Computed values

substitutional N on an O site with added H near the amorphous HfO2/amorphous In2O3 interface (at a depth of 0.6 Å in amorphous In2O3 from interface 1) was studied in r²SCAN (remark: one site in one model; one charge is only metastable; the glass itself may hold the carrier; the passivant doesn't stay bonded at the defect; includes a wider rearrangement of the stack; an unsure charge correction; its depth differs with its charge; the same calculation in HSE06 missed its lab check), where its E(+6/+5) − EV, with EV of amorphous In2O3 equals 1.61 eV, its E(+6/0) − EV, with EV of amorphous In2O3 equals 1.13 eV, its E(+5/+4) − EV, with EV of amorphous In2O3 equals 1.26 eV and its E(+4/+3) − EV, with EV of amorphous In2O3 equals 1.13 eV.